DFT results

Calculations on trigonal Ti$_2$WOs$_3$ (P$\bar{3}$m1) with r2SCAN meta-GGA yield a magnetic moment of 0.00 Bohr magnetons per atom.

Calculations on Na4Mg5Al2SiP8 (P1) with HSEsol yield a magnetic moment of 0.00 Bohr magnetons per atom.

With r2SCAN+rVV10, we obtain for triclinic NaBi$_{15}$O$_8$F$_{32}$ (P1) a magnetic moment of 0.00 Bohr magnetons per atom.

Calculations on hexagonal CsSmS$_2$ (P6$_3$/mmc) with r2SCAN+rVV10 (remark: 4f moments left out) yield a magnetic moment of 0.00 Bohr magnetons per atom.